Computed values

Q: What does r2SCAN meta-GGA give for Mg2Co3Ga (R-3m) (+1% biaxial strain in the (0001) plane)?
A: The density of states within about 0.2 eV of the Fermi level is 0.343 states/eV per atom, the spin polarisation near the Fermi level is -22.11 %, the largest spin moment on one atom is 1.615 μB, the energy relative to the unstrained cell is 2.462 meV/atom and the mean in-plane stress, positive in tension is 2.700 GPa.

Task: estimate the GGA-PBEsol result for W2NbRu2Cu (P4mm).
Answer: density of states within about 0.2 eV of the Fermi level 0.967 states/eV per atom, Drude plasma energy (mean over directions) 6.395 eV, Drude plasma energy (in the basal plane) 7.106 eV, resistivity times mean free path, ρλ (mean over directions) 6.334 10⁻¹⁶ Ω m² and resistivity times mean free path, ρλ (in the basal plane) 4.957 10⁻¹⁶ Ω m²

Q: What does DFT-LDA give for orthorhombic Ti2HfN (Cmmm)?
A: The density of states within about 0.2 eV of the Fermi level is 0.411 states/eV per atom and the mean Fermi velocity is 3.841 10⁵ m/s.

Q: What does DFT-LDA give for trigonal ZrHf2CN2 (P3m1)?
A: The density of states within about 0.2 eV of the Fermi level is 0.278 states/eV per atom.